Calculated properties

formula; symmetry; system; theory; remark; result
CrFeAlSb; P21; +2% uniaxial strain along [001]; DFT-PBE; -; "longest Cr bond length in the first coordination shell 3.191 Å; strain averaged over the two transverse directions -0.542 %"
PdCrO2; C2/m; +3% uniaxial strain along [010]; DFT-PBE; -; "longest Cr bond length in the first coordination shell 1.998 Å; strain averaged over the two transverse directions -0.695 %"
CrTiZrN3; Imm2; +1% biaxial strain in the (001) plane; DFT-PBE; -; "longest Cr bond length in the first coordination shell 2.220 Å; lattice strain Δd/d_0 of the (001) planes -0.719 %"
CrFe4; #12; +1.2% axial strain in the [001] direction; DFT-PBEsol; doubtful; "longest Cr bond length in the first coordination shell 2.448 Å; strain averaged over the two transverse directions -0.288 %"
YCr5Fe7; #44; -; DFT-PBEsol; -; longest Cr bond length in the first coordination shell 2.611 Å
ZrTiCr2Fe2; Amm2; -3% biaxial strain in the (010) plane; DFT-PBE; -; "longest Cr bond length in the first coordination shell 2.569 Å; lattice strain Δd/d_0 of the (010) planes 3.063 %"
phoenicochroite (CrPb2O5); -; +0.8% axial strain in the [100] direction; DFT (r2SCAN); -; "longest Cr bond length in the first coordination shell 1.654 Å; strain averaged over the two transverse directions -0.233 %"
CrTi2TaC4; Cmmm; -; DFT-PBE; -; longest Cr bond length in the first coordination shell 2.127 Å